At the r2SCAN+rVV10 level, Ag2AuSe4Sn in No. 121 shows a field gradient Vzz (Au) of 6.21 ×10²¹ V/m², a field gradient's asymmetry (Au) of 0.00, a quadrupole coupling size (Au) of 82.1 MHz and a highest NQR line (Au) of 41.1 MHz.